Simulation summary

We ran PBE on NaAgClI [R3m] (at a pressure of 2 GPa) and found that its lattice constant a is 4.251 Å, its lattice constant c is 19.66 Å, its density is 4.746 g/cm³, its mean distance to the nearest neighbour is 2.835 Å and its mean distance from the Ag site to its 6 nearest neighbours is 2.930 Å. When Pb2Si3CGe4 [R3m] is calculated with PBEsol, the lattice constant a is 3.928 Å, the lattice constant c is 50.19 Å, the density is 5.951 g/cm³, the mean distance to the nearest neighbour is 2.327 Å, the shortest distance from Ge to its first shell of neighbours is 2.372 Å and the longest distance from Ge to its first shell of neighbours is 2.632 Å. When ZrTiN2I2 [Pmm2] (uniaxial strain ∥ [100]: -0.8%) is calculated with PBE+D3(BJ), the lattice constant a is 3.596 Å, the lattice constant b is 4.018 Å, the lattice constant c is 9.143 Å, the density is 5.290 g/cm³, the mean distance to the nearest neighbour is 2.332 Å and the shortest distance from I to its first shell of neighbours is 2.821 Å. We ran PBE+U on PrCrTeO6 [P-31c] and found that its lattice constant a is 5.233 Å and its lattice constant c is 10.33 Å. When WN [P63mc] (-1.2% biaxial strain in the (0001) plane) is calculated with PBEsol, the lattice constant a is 2.855 Å, the lattice constant c is 6.470 Å, the density is 14.39 g/cm³, the mean distance to the nearest neighbour is 1.997 Å, the shortest distance from W to its first shell of neighbours is 1.997 Å and the longest distance from W to its first shell of neighbours is 2.061 Å. Experiment gives unstrained WN (hexagonal, P-6m2) a density of 15940 kg/m³. We ran PBEsol on MnS2 [Pnma] and found that its lattice constant a is 11.44 Å, its lattice constant b is 3.256 Å, its lattice constant c is 5.021 Å, its density is 4.226 g/cm³ and its mean distance to the nearest neighbour is 2.245 Å. In the lab, MnS2 (Pa-3) shows a density of 3.46 g/cm³. We ran r²SCAN on ScIn2N3 [Cmc21] and found that its lattice constant a is 10.63 Å, its lattice constant b is 6.130 Å, its lattice constant c is 5.614 Å, its density is 5.751 g/cm³, its mean distance to the nearest neighbour is 2.123 Å and its shortest distance from In to its first shell of neighbours is 2.163 Å. When RuCoSi4 [P4/mmm] is calculated with PBEsol, the lattice constant a is 3.723 Å, the lattice constant c is 5.862 Å, the density is 5.565 g/cm³ and the mean distance to the nearest neighbour is 2.316 Å.